Simulation summary

- Bi2Sb6SeS5Te6 (Pm): r²SCAN+D4 (remark: doubtful: it includes the strain energy of another functional's geometry) alloy formation enthalpy from the R3m parent compounds BiSb₃Se₃Te₃ and BiSb₃S₃Te₃ -0.293 meV per atom